monoclinic BiCaBS$_{4}$ [C2/m, monoclinic]
functional: LDA
remark: doubtful: it includes the strain energy of another functional's geometry
formation enthalpy: -0.93 eV/atom

Ir4Sb4Se3S [R3], on the lattice of Ir4Bi4Se3S
functional: WC
computed lowest direct bandgap: 1.365 eV

cubic ordered LaSe$_{0.75}$S$_{0.25}$ [Pm-3m, cubic]
functional: PBEsol
longitudinal sound velocity v$_{l}$ (polycrystalline): 4.506 km s⁻¹
speed of sound (shear waves, polycrystal): 2.420 km s⁻¹
Debye temperature derived from elastic moduli: 269.5 K

rhombohedral Zn$_{2}$PdBa [R-3m, rhombohedral], +3.6% biaxial strain parallel to (0001)
functional: r2SCAN+SOC
computed band-gap energy: 0.00 eV

monoclinic ordered PbSe$_{0.2}$Te$_{0.8}$ [C2/m, monoclinic], +2% biaxial strain parallel to (010)
functional: LDA
cell volume per atom: 32.6 Å3/atom

trigonal Sn$_{3}$Se$_{4}$Te$_{2}$ [P3m1, trigonal]
functional: rVV10
cell volume per atom: 28.8 Å3/atom

orthorhombic NiGe$_{2}$ [Pnnm, orthorhombic]
functional: r2SCAN+rVV10
cell volume per atom: 15.2 Å3/atom

tetragonal Zn$_{2}$MgO$_{3}$ [I-4m2, tetragonal], +1% biaxial strain parallel to (001)
functional: LDA
cell volume per atom: 11.4 Å3/atom

orthorhombic MgPb$_{2}$SSe$_{2}$ [Imm2, orthorhombic], uniaxially strained by +1.5% along [100], zero transverse strain
functional: LDA
E$_{strain}$: 1.764 meV atom⁻¹
applied uniaxial stress (σ > 0 for tension): 1.576 GPa

hexagonal GaNiO$_{3}$ [P6$_{3}$/mmc, hexagonal], +1% biaxial strain parallel to (11-20)
functional: r2SCAN
lowest zone-center optical phonon frequency (negative if imaginary): 87.41 cm⁻¹

tetragonal MgSrO$_{2}$ [P4/nmm, tetragonal]
functional: DD-RSH-CAM
computed band-gap energy: 6.40 eV

tetragonal In$_{2}$AuSc$_{3}$ [P4/mmm, tetragonal]
functional: r2SCAN
cell volume per atom: 21.5 Å3/atom

tetragonal ordered Mg$_{0.2}$Cd$_{0.8}$O [I4/m, tetragonal], -1% biaxial strain parallel to (100)
functional: PBEsol
remark: without LO-TO splitting
highest phonon wavenumber at q = 0 (without LO–TO splitting): 432 cm⁻¹

trigonal Mo$_{3}$NbCN$_{3}$ [P3m1, trigonal]
functional: HSE06
density of states within about 0.2 eV of the Fermi energy: 0.237 states/eV per atom

trigonal NbTaSrBa$_{3}$S$_{9}$ [P3m1, trigonal]
functional: HSEsol
computed lowest direct bandgap: 1.237 eV

monoclinic Au$_{2}$Ca$_{4}$SbP [P2/m, monoclinic]
functional: PET-OMat-S (machine-learned potential)
formation enthalpy: -0.92 eV/atom